Calculations on the reaction Ga-O + H2O → Ga-OH + H-O of one molecule with one Ga-O bond in amorphous InGaZnO4 (at one 1.84 Å bond picked as typical, with the attacked Ga bonded to 4 O, and the leaving O to 2 Ga and 1 Zn at angles of 115° and 122° to the bond, in the product) with r2SCAN+rVV10 (remark: a learned potential made the glass; other bonds change too; the attacked bond doesn't fully break) yield a net charge on the attacked Ga by Bader partitioning of 1.95 e, a Bader charge on the leaving O atom of -1.31 e, a QTAIM charge of the molecule's O atom of -1.31 e and a Bader charge of the transferred hydrogen of 0.65 e.